Q: What does rev-vdW-DF2 give for NH$_{3}$ on Si-terminated Mo$_{5}$Si$_{3}$(110)?
A: The smallest bond length between N of the adsorbate and Mo of the surface is 2.31 Å and the intramolecular N–H bond length of the adsorbed species is 1.03 Å.